First-principles data

Ag2AsS2 [Pc] | r²SCAN | effective mass of electrons 0.55 m_e
CuPt [No. 187] | r²SCAN | shortest Pt–Cu bond length 2.66 Å
half-Heusler MnRhSb | r²SCAN | calculated energy band gap 0.00 eV
Ag<sub>2</sub>Br<sub>8</sub>PbRu [No. 10] | r2SCAN+rVV10 | cell volume per atom 28.1 Å3/atom